Within r2SCAN meta-GGA, SrNb2O4 (#59) is found to have a magnetic moment of 0.00 μB per atom. Within r2SCAN meta-GGA, a neutral Ir vacancy defect in Ir15Ga16 (#225) is found to have a change of the net moment by a vacancy of 0.00 μB. Within r2SCAN meta-GGA, SrLaTl2 (P4/mmm) is found to have a formation energy of -0.52 eV per atom. BaSc2O4 (#63) was studied in PBE0, where its formation energy equals -3.38 eV per atom. Within r2SCAN meta-GGA, BiGaO4 (#13) (NM calculation) is found to have a theoretical least direct gap of 0.24 eV. Zr10ON10 (P1) was studied in r2SCAN meta-GGA (remark: with most of the surface rearranged), where its elongation of the equilibrium shape equals 1, its flatness of the equilibrium shape equals 2.31, its share of the equilibrium shape on its main form of face equals 54 %, its mean surface energy of the equilibrium shape equals 1.36 J/m² and its formation energy of a 5 nm particle equals -1.861 eV per atom. FeAl(AsO4)2 (#5) was studied in PBEsol with ACBN0's U's, where its mean U of the most electronegative anion's p shell by ACBN0 equals 7.7 eV. Within r²SCAN+rVV10, CsNi27Ge9Te18 (#187) is found to have a magnetic moment of 0.00 μB per atom. WSi2N4 (P63/mmc) was studied in r2SCAN meta-GGA, where its density equals 6.69 g/cm³, its energy above competing phases equals 26 meV/atom and its cohesive energy equals 6.29 eV/atom. TiCuZn2 (#123) was studied in r2SCAN meta-GGA, where its volume equals 14.3 Å³ per atom. Y7Th2C3N3F6 (#156) was studied in r2SCAN meta-GGA, where its density equals 6.63 g/cm³, its energy above competing phases equals 31 meV/atom, its cohesive energy equals 6.38 eV/atom and its states at Fermi level equals 0.15 per eV per atom. TaIr4Ge (#21) was studied in r2SCAN meta-GGA, where its volume equals 15.2 Å³ per atom.